Simulation summary

Mg2Zn3O5 (R-3m) by vdW-DF2 (remark: doubtful: it includes the strain energy of another functional's geometry) => formation energy per atom -2.12 eV per atom
RbLiPdF6 (rubidium lithium palladium fluoride) (P312, No. 149) by HSE06 hybrid DFT (remark: doubtful: it includes the strain energy of another functional's geometry) => formation energy per atom -2.19 eV per atom
ordered CdS0.25Se0.25Te0.5 (R3m, No. 160) by PET-MAD-S 1.6 (machine-learned potential) => formation energy per atom -0.65 eV per atom
WTiSi2C4 (P3m1, No. 156) by GGA-PBEsol => formation energy per atom 0.04 eV per atom
Sc2TiGeO7 (Cm) by r2SCAN meta-GGA => formation energy per atom -3.20 eV per atom
RbCoSe2 (I-4m2) by DFT-LDA => formation energy per atom -0.55 eV per atom
SrTiN2 (strontium titanium nitride) (P4/nmm, No. 129) by PET-OMAD-S (machine-learned potential) => formation energy per atom -1.53 eV per atom
PdLiIn2 intermetallic (Fm-3m, No. 225) by SCAN => formation energy per atom -0.56 eV per atom